First-principles data

We ran r2SCAN+rVV10 on the Ni interstitial (Niᵢ) in tetragonal In₂Se₂S (space group I4₁md) and found that its single-atom nickel binding energy in the host is -0.94 eV, its ΔV on adding one Ni atom is -11.5 Å³ and its change in total cell magnetisation on addition of one nickel atom is 0.00 Bohr magnetons.
When the Ni interstitial (Niᵢ) in zircon-type yttrium arsenate (space group I4₁/amd) is calculated with r²SCAN, the single-atom nickel binding energy in the host is -2.85 eV, the ΔV on adding one Ni atom is 7.3 Å³ and the change in total cell magnetisation on addition of one nickel atom is 0.00 Bohr magnetons.